GaLaMg in P31m, point defect La<sub>Ga</sub><sup>0</sup> (next to 6 La and 3 Mg), periodic cell with 27 atoms by r2SCAN → mean outward NN displacement Δr around the defect 0.107 angstrom, largest displacement of a host atom 0.195 angstrom
ZnMnSe<sub>2</sub> in R3m, point defect V<sub>Zn</sub><sup>0</sup>, periodic cell with 28 atoms by PBEsol (remark: not the ground state) → mean outward NN displacement Δr around the defect -0.062 angstrom, largest displacement of a host atom 0.107 angstrom